* trigonal MoSeS (P-3m1, no. 164), neutral S-on-Mo antisite (next to 6 Se), 36-atom cell: rev-vdW-DF2 calculated energy gap between occupied and unoccupied states 0.000 eV
* orthorhombic ordered Sn0.5Si0.5O2 (Cmmm, no. 65), O-site N (3-fold site), 1 in 16: HSE06 calculated energy gap between occupied and unoccupied states 2.617 eV, total spin moment per cell 1 μB, max. atomic spin moment m_s 0.592 μB